Computed values

Q: What does LDA give for the (001) NiPdGeSi surface in P21/m (12.0 Å thick layer) (remark: doubtful: it includes the strain energy of another functional's geometry)?
A: The E_surf is 1.6 J m⁻².

Task: estimate the PBEsol result for the (11-20) facet of CuInSe2 (copper indium diselenide) in R3m (4.1 Å thick layer).
Answer: E_surf 0.3 J m⁻²

Q: What does r²SCAN give for a (10-10) thin film of InSb (indium antimonide) (roughly 12 Å in thickness, outermost Sb sites occupied by Bi)?
A: The electron affinity is 3.6 eV.

Task: estimate the r²SCAN result for a sheet of Janus PtSSe in P3m1 (3 layers) (remark: doubtful).
Answer: IP 4.5 eV